DFT results

Q: What does r²SCAN+SOC give for Zr2WGe2(100) surface (P4/mbm) (slab thickness = 10.2 Å)?
A: The surface energy per unit area is 2.37 J/m^2.

Q: What does HISS give for PdCu8(100) surface (I4/mmm) (slab thickness = 15.3 Å) (remark: doubtful: it includes the strain energy of another functional's geometry)?
A: The surface energy per unit area is 1.56 J/m^2.

Q: What does LDA give for CdHg4ZnS6(010) surface (Cm) (slab thickness = 18.4 Å) (remark: doubtful: it includes the strain energy of another functional's geometry)?
A: The surface energy per unit area is 0.35 J/m^2.

Q: What does PET-MAD-S 1.6 (machine-learned potential) give for IrPd3As8(0001) surface (R-3) (slab thickness = 3.5 Å) (remark: doubtful: the cells may differ in a second way, such as a distortion that only some of them made, so their differences needn't come from the stated change)?
A: The surface energy per unit area is 0.91 J/m^2.

Task: estimate the HSE06 result for PdAg2(001) surface (Pnma) (slab thickness = 13.6 Å) (remark: doubtful: it includes the strain energy of another functional's geometry).
Answer: surface energy per unit area 0.96 J/m^2

Q: What does HSE06 give for Ti3Ga2N(001) surface (P4132) (slab thickness = 10.2 Å) (remark: doubtful: it includes the strain energy of another functional's geometry)?
A: The surface energy per unit area is 2.19 J/m^2.

Task: estimate the PET-OMAD-S (machine-learned potential) result for Pd6BBi2(111) surface (Fm-3m) (slab thickness = 14.5 Å).
Answer: surface energy per unit area 0.77 J/m^2

Task: estimate the HSE06 result for ordered Ta2W0.5Mo0.5(110) surface (P4/mmm) (slab thickness = 9.1 Å) (remark: doubtful: it includes the strain energy of another functional's geometry).
Answer: surface energy per unit area 2.82 J/m^2

Task: estimate the HSE06 result for Sc3Zr(110) surface (P4/mmm) (slab thickness = 4.5 Å) (remark: doubtful: it includes the strain energy of another functional's geometry).
Answer: surface energy per unit area 1.13 J/m^2

Q: What does PBEsol give for the (010) surface of Mg6InGa5 (C2/m) (6.4 Å film)?
A: The surface energy per unit area is 0.80 J/m^2.

Q: What does PBEsol give for ZrIr2Si(001) surface (Cmcm) (slab thickness = 13.8 Å)?
A: The surface energy per unit area is 3.14 J/m^2.

Q: What does PET-MAD-S 1.6 (machine-learned potential) give for ordered Sr2.5Ca0.5Zn2(110) surface (P4/mmm) (slab thickness = 10.9 Å)?
A: The surface energy per unit area is 0.53 J/m^2.

Q: What does LDA give for La3CuO6(110) surface (P2/m) (slab thickness = 6.3 Å) (remark: doubtful: it includes the strain energy of another functional's geometry)?
A: The surface energy per unit area is 0.90 J/m^2.

Q: What does HSE06 give for FeRh2In(110) surface (Fm-3m) (slab thickness = 4.4 Å) (remark: doubtful: it includes the strain energy of another functional's geometry)?
A: The surface energy per unit area is 1.66 J/m^2.

Q: What does HSE06 give for Sr2MgSn(110) surface (Fm-3m) (slab thickness = 11.3 Å) (remark: doubtful: it includes the strain energy of another functional's geometry)?
A: The surface energy per unit area is 0.55 J/m^2.

Q: What does PBEsol give for the (10-10) surface of NaICl2 (P63/mmc) (11.4 Å film)?
A: The surface energy per unit area is 0.08 J/m^2.